compound  case  theory  remark  large-signal out-of-plane permittivity over ±1 MV/cm  induced polarization along the film normal at E = 1 MV/cm [μC cm⁻²]  capacitive energy density at 1 MV/cm (E ⊥ film plane) [J/cm³]
SrSnO₃ (perovskite)  monodomain P21/m phase under -1% (001) epitaxial strain, pseudocubic axes chosen so that a ≤ b, 0 K, lattice vectors fixed  r2SCAN+rVV10 with PBEsol's Born charges and ε∞  not checked against measurements  16.4  1.36  0.68
TiO₂ in the rutile structure with Sn occupying 1 of the Ti sites in 8 formula units  (101) epilayer on RuO₂ with no misfit relaxation, P1̄ structure, axes of the rutile prototype, monodomain, 0 K, strain held constant  DFT-LDA  the same calculation in r2SCAN+rVV10 missed its lab check; functionals disagree on whether it's polar; for one orientation of the dopants; undoped rutile TiO2 comes out much too soft  176  15.47  6.71